With PBEsol, we obtain for monolayer CuBiP2S6 in the CuInP2S6 structure (antipolar form with alternate rows of cells pointing opposite ways, on the polar phase's lattice) (remark: not checked against measurements) a ΔE relative to the polar state of 6.8 meV per 10-atom cell.